ordered Zr₁.₅Ti₁.₅C₂ in C2, No. 5
functional: PET-OMAD-S (machine-learned potential)
modulus of rigidity (Hill average): 88.85 GPa
Young's modulus E in the Hill approximation: 228.4 GPa
Poisson's ratio νH in the Hill approximation: 0.285
vL (polycrystal): 7.174 km/s
speed of sound (shear waves, polycrystal): 3.930 km/s
elastic-constant Debye temperature TD: 548.8 K

HgGaAsS in R3m, No. 160
functional: PBEsol
modulus of rigidity (Hill average): 29.08 GPa
Young's modulus E in the Hill approximation: 75.73 GPa
elastic constant C11: 102.7 GPa
elastic constant C12: 40.19 GPa
elastic constant C13: 40.51 GPa
elastic constant C33: 129.8 GPa

Cd₇S₂Se₂Te₃ in C2/m, No. 12
functional: PET-OMAD-S (machine-learned potential)
modulus of rigidity (Hill average): 26.80 GPa
Young's modulus E in the Hill approximation: 69.92 GPa
Poisson's ratio νH in the Hill approximation: 0.305
vL (polycrystal): 3.693 km/s
speed of sound (shear waves, polycrystal): 1.958 km/s
elastic-constant Debye temperature TD: 227.1 K

CdZn₂SSe₂ in Cm, No. 8
functional: PET-OMAD-S (machine-learned potential)
modulus of rigidity (Hill average): 24.10 GPa
Young's modulus E in the Hill approximation: 63.96 GPa
Poisson's ratio νH in the Hill approximation: 0.327
vL (polycrystal): 4.239 km/s
speed of sound (shear waves, polycrystal): 2.149 km/s
elastic-constant Debye temperature TD: 252.2 K

Sn₃As₂SeS₅ in P1, No. 1
functional: PET-OMat-S (machine-learned potential)
modulus of rigidity (Hill average): 12.79 GPa
Young's modulus E in the Hill approximation: 33.87 GPa
Γ-point frequency of the computational cell's topmost phonon branch: 346.1 1/cm
energy relative to the composition-weighted average of Sn₃As₂S₆ and Sn₃As₂Se₆ in their P3̄ forms: 1.360 meV per atom
Poisson's ratio νH in the Hill approximation: 0.324
vL (polycrystal): 3.405 km/s

CuAgHgSiTe₄ in I4̄, No. 82
functional: PET-OMat-S (machine-learned potential)
modulus of rigidity (Hill average): 16.34 GPa
Young's modulus E in the Hill approximation: 43.44 GPa
Γ-point frequency of the computational cell's topmost phonon branch: 326.0 1/cm
energy relative to the composition-weighted average of Cu₂HgSiTe₄ and Ag₂HgSiTe₄ in their I4̄2m forms: 0.597 meV per atom
Poisson's ratio νH in the Hill approximation: 0.329
vL (polycrystal): 3.220 km/s

wurtzite InAs in P6₃mc, No. 186
functional: PET-OMAD-S (machine-learned potential)
modulus of rigidity (Hill average): 24.30 GPa
Young's modulus E in the Hill approximation: 63.14 GPa
elastic constant C11: 86.48 GPa
elastic constant C12: 40.02 GPa
elastic constant C13: 29.88 GPa
elastic constant C33: 98.70 GPa
observed: InAs (F-43m): Young's modulus = 76 GPa (polycrystal); InAs (zincblende, F-43m): shear modulus = 31.4 GPa (isotropic polycrystal average)

Zr2InB2 in Cmmm
functional: PET-MAD-S 1.6 (machine-learned potential)
remark: doubtful: it relaxed to a cell whose proportions differ from the given one's by over 8%
modulus of rigidity (Hill average): 69.97 GPa
Young's modulus E in the Hill approximation: 172.6 GPa
Poisson's ratio νH in the Hill approximation: 0.234
vL (polycrystal): 5.450 km/s
speed of sound (shear waves, polycrystal): 3.213 km/s
elastic-constant Debye temperature TD: 424.0 K

Cr₃W₅ in Im3̄m, No. 229
functional: PET-OMat-S (machine-learned potential)
modulus of rigidity (Hill average): 126.2 GPa
Young's modulus E in the Hill approximation: 327.5 GPa
elastic constant C11: 462.4 GPa
elastic constant C12: 173.6 GPa
elastic constant C44: 115.3 GPa
Poisson's ratio νH in the Hill approximation: 0.298

Li₂AgBiF₆ in R3, No. 146
functional: PBEsol
modulus of rigidity (Hill average): 17.80 GPa
Young's modulus E in the Hill approximation: 46.45 GPa
elastic constant C11: 76.37 GPa
elastic constant C12: 39.05 GPa
elastic constant C13: 22.31 GPa

Ba₃LaO₄ in I4/mmm, No. 139
functional: MACE-MPA-0 (machine-learned potential)
modulus of rigidity (Hill average): 32.02 GPa
Young's modulus E in the Hill approximation: 81.69 GPa
elastic constant C11: 93.98 GPa
elastic constant C12: 40.62 GPa
elastic constant C13: 45.13 GPa
elastic constant C33: 96.90 GPa

PdGaIn4 in P4/mmm
functional: PET-OMat-S (machine-learned potential)
modulus of rigidity (Hill average): 22.86 GPa
Young's modulus E in the Hill approximation: 59.91 GPa
elastic constant C11: 82.34 GPa
elastic constant C12: 38.79 GPa
elastic constant C13: 39.17 GPa
elastic constant C33: 75.20 GPa

Mg₃Zn₃GeO₈ in C2/m, No. 12
functional: rigid-ion Morse (force field)
modulus of rigidity (Hill average): 89.46 GPa
Young's modulus E in the Hill approximation: 224.9 GPa
Γ-point frequency of the computational cell's topmost phonon branch: 816.3 1/cm
energy relative to the composition-weighted average of Mg₆GeO₈ and Zn₆GeO₈ in their Fm3̄m forms: 1.801 meV per atom
Poisson's ratio νH in the Hill approximation: 0.257
vL (polycrystal): 7.224 km/s

YCu4Ga in Cmmm
functional: PET-OMAD-S (machine-learned potential)
modulus of rigidity (Hill average): 49.81 GPa
Young's modulus E in the Hill approximation: 130.1 GPa
Poisson's ratio νH in the Hill approximation: 0.305
vL (polycrystal): 4.784 km/s
speed of sound (shear waves, polycrystal): 2.532 km/s
elastic-constant Debye temperature TD: 343.9 K

Cd₄HgS₃Te₂ in R3m, No. 160
functional: PBEsol
modulus of rigidity (Hill average): 14.96 GPa
Young's modulus E in the Hill approximation: 40.82 GPa
elastic constant C11: 74.66 GPa
elastic constant C12: 39.87 GPa
elastic constant C13: 35.04 GPa
elastic constant C33: 82.26 GPa

Y₂AgP₂O in C2/m, No. 12
functional: MACE-MPA-0 (machine-learned potential)
modulus of rigidity (Hill average): 42.87 GPa
Young's modulus E in the Hill approximation: 110.2 GPa
Poisson's ratio νH in the Hill approximation: 0.285
vL (polycrystal): 5.171 km/s
speed of sound (shear waves, polycrystal): 2.836 km/s
elastic-constant Debye temperature TD: 353.5 K

CuAuCdGeTe₄ in I4̄, No. 82
functional: PBEsol
modulus of rigidity (Hill average): 18.03 GPa
Young's modulus E in the Hill approximation: 48.58 GPa
elastic constant C11: 69.16 GPa
elastic constant C12: 46.25 GPa
elastic constant C13: 45.30 GPa
elastic constant C33: 64.45 GPa

InAl₂As₂Bi in Pm, No. 6
functional: PBEsol
modulus of rigidity (Hill average): 25.68 GPa
Young's modulus E in the Hill approximation: 66.50 GPa
Poisson's ratio νH in the Hill approximation: 0.295
vL (polycrystal): 4.050 km/s
speed of sound (shear waves, polycrystal): 2.185 km/s
elastic-constant Debye temperature TD: 241.6 K

Sr₂RuGaO₆ in Fm3̄m, No. 225
functional: SevenNet-0 (machine-learned potential)
remark: not the ground state
modulus of rigidity (Hill average): 68.94 GPa
Young's modulus E in the Hill approximation: 178.8 GPa
elastic constant C11: 220.9 GPa
elastic constant C12: 110.0 GPa
elastic constant C44: 79.73 GPa
Poisson's ratio νH in the Hill approximation: 0.297

Mg₂Al₃InSe₈ in R3̄m, No. 166
functional: PBEsol
modulus of rigidity (Hill average): 25.00 GPa
Young's modulus E in the Hill approximation: 66.37 GPa
Γ-point frequency of the computational cell's topmost phonon branch: 350.2 1/cm
energy relative to the composition-weighted average of MgAl₂Se₄ and MgIn₂Se₄ in their Fd3̄m forms: 7.861 meV per atom
Poisson's ratio νH in the Hill approximation: 0.327
vL (polycrystal): 4.636 km/s

YAg₂Si₂ in I4/mmm, No. 139
functional: PET-OMat-S (machine-learned potential)
modulus of rigidity (Hill average): 48.57 GPa
Young's modulus E in the Hill approximation: 125.0 GPa
elastic constant C11: 150.1 GPa
elastic constant C12: 64.41 GPa
elastic constant C13: 72.31 GPa
elastic constant C33: 163.0 GPa

ordered YTe₀.₅S₀.₅ in R3̄m, No. 166
functional: SevenNet-l3i5 (machine-learned potential)
modulus of rigidity (Hill average): 29.95 GPa
Young's modulus E in the Hill approximation: 78.63 GPa
elastic constant C11: 105.0 GPa
elastic constant C12: 43.19 GPa
elastic constant C13: 55.76 GPa
elastic constant C33: 112.9 GPa

CoPtAl₂ in P2₁, No. 4
functional: PET-OMat-S (machine-learned potential)
modulus of rigidity (Hill average): 71.42 GPa
Young's modulus E in the Hill approximation: 187.3 GPa
Γ-point frequency of the computational cell's topmost phonon branch: 380.0 1/cm
energy relative to the composition-weighted average of PtAl and CoAl in their P213 forms: 5.212 meV per atom
Poisson's ratio νH in the Hill approximation: 0.311
vL (polycrystal): 5.258 km/s

Sc₂Co₃Ga in R3̄m, No. 166
functional: PET-OMat-S (machine-learned potential)
modulus of rigidity (Hill average): 47.30 GPa
Young's modulus E in the Hill approximation: 126.4 GPa
elastic constant C11: 208.2 GPa
elastic constant C12: 92.62 GPa
elastic constant C13: 94.76 GPa
elastic constant C33: 177.6 GPa

BeInAlSe₄ in I4̄, No. 82
functional: PET-OMat-S (machine-learned potential)
modulus of rigidity (Hill average): 23.88 GPa
Young's modulus E in the Hill approximation: 59.46 GPa
elastic constant C11: 60.07 GPa
elastic constant C12: 27.19 GPa
elastic constant C13: 29.40 GPa
elastic constant C33: 57.21 GPa

CsZnAs in P6̄m2, No. 187
functional: MACE-MPA-0 (machine-learned potential)
modulus of rigidity (Hill average): 16.21 GPa
Young's modulus E in the Hill approximation: 40.08 GPa
elastic constant C11: 71.51 GPa
elastic constant C12: 25.27 GPa
elastic constant C13: 7.14 GPa
elastic constant C33: 31.60 GPa

Ni₂Si₃ in P6₃/mmc, No. 194
functional: PET-OMAD-S (machine-learned potential)
modulus of rigidity (Hill average): 72.18 GPa
Young's modulus E in the Hill approximation: 188.5 GPa
elastic constant C11: 244.1 GPa
elastic constant C12: 148.4 GPa
elastic constant C13: 89.50 GPa
elastic constant C33: 314.2 GPa

TiV₂WN₄ in P3m1, No. 156
functional: PET-OMAD-S (machine-learned potential)
modulus of rigidity (Hill average): 221.4 GPa
Young's modulus E in the Hill approximation: 535.6 GPa
elastic constant C11: 593.0 GPa
elastic constant C12: 143.8 GPa
elastic constant C13: 147.2 GPa
elastic constant C33: 714.3 GPa

Ir₂SbAsSe₂ in P2₁, No. 4
functional: MACE-MPA-0 (machine-learned potential)
modulus of rigidity (Hill average): 81.38 GPa
Young's modulus E in the Hill approximation: 207.2 GPa
Γ-point frequency of the computational cell's topmost phonon branch: 245.9 1/cm
energy relative to the composition-weighted average of IrSbSe and IrAsSe in their P213 forms: 32.73 meV per atom
Poisson's ratio νH in the Hill approximation: 0.273
vL (polycrystal): 4.956 km/s

Y₄Ga₂Al in R3̄m, No. 166
functional: SevenNet-0 (machine-learned potential)
modulus of rigidity (Hill average): 14.24 GPa
Young's modulus E in the Hill approximation: 39.30 GPa
elastic constant C11: 75.35 GPa
elastic constant C12: 48.74 GPa
elastic constant C13: 39.86 GPa
elastic constant C33: 82.31 GPa

In₂Al₂PBi₃ in P3m1, No. 156
functional: SOGGA
modulus of rigidity (Hill average): 18.54 GPa
Young's modulus E in the Hill approximation: 49.00 GPa
elastic constant C11: 70.92 GPa
elastic constant C12: 36.24 GPa
elastic constant C13: 26.73 GPa
elastic constant C33: 90.81 GPa

CdHg₂Zn₃Se₆ in P3m1, No. 156
functional: Stillinger-Weber (force field)
modulus of rigidity (Hill average): 25.42 GPa
Young's modulus E in the Hill approximation: 66.77 GPa
elastic constant C11: 104.6 GPa
elastic constant C12: 45.32 GPa
elastic constant C13: 37.52 GPa
elastic constant C33: 90.09 GPa